crystal  symmetry  method  remark  ΔE$_{mix}$ vs. I-4 Zn$_2$GeSiAs$_4$ and I-4 Zn$_2$GeSiSb$_4$ [meV per atom]
Zn$_2$GeSiSb$_2$As$_2$  C2, #5  PBEsol+SOC  doubtful: it includes the strain energy of another functional's geometry  28.89